Li3NbO4 [Pmn21]; DFT (r2SCAN); rms displacement of Li along the a axis at 298 K 0.107 Å; u$_{rms}$(Li) along b at 298 K 0.111 Å; square root of the c-axis mean-square displacement (MSD) of Li at 298 K 0.116 Å; rms displacement of Nb along the a axis at 298 K 0.074 Å; u$_{rms}$(Nb) along b at 298 K 0.078 Å; square root of the c-axis mean-square displacement (MSD) of Nb at 298 K 0.092 Å
Zr9Mo4Co [P63/mmc]; DFT (r2SCAN); square root of the c-axis mean-square displacement (MSD) of Zr at 298 K 0.084 Å; √⟨u_⊥c²⟩ of Zr at 298 K 0.079 Å; square root of the c-axis mean-square displacement (MSD) of Mo at 298 K 0.073 Å; √⟨u_⊥c²⟩ of Mo at 298 K 0.071 Å; square root of the c-axis mean-square displacement (MSD) of Co at 298 K 0.079 Å; √⟨u_⊥c²⟩ of Co at 298 K 0.090 Å
TlInS$_2$-III; DFT (r2SCAN); square root of the c-axis mean-square displacement (MSD) of Tl at 298 K 0.196 Å; √⟨u_⊥c²⟩ of Tl at 298 K 0.152 Å; square root of the c-axis mean-square displacement (MSD) of In at 298 K 0.147 Å; √⟨u_⊥c²⟩ of In at 298 K 0.096 Å; square root of the c-axis mean-square displacement (MSD) of S at 298 K 0.133 Å; √⟨u_⊥c²⟩ of S at 298 K 0.112 Å
monoclinic YScW$_2$N$_6$ [C2/c]; DFT (r2SCAN); rms displacement of Y along the a axis at 298 K 0.069 Å; u$_{rms}$(Y) along b at 298 K 0.070 Å; square root of the c-axis mean-square displacement (MSD) of Y at 298 K 0.064 Å; rms displacement of Sc along the a axis at 298 K 0.077 Å; u$_{rms}$(Sc) along b at 298 K 0.072 Å; square root of the c-axis mean-square displacement (MSD) of Sc at 298 K 0.072 Å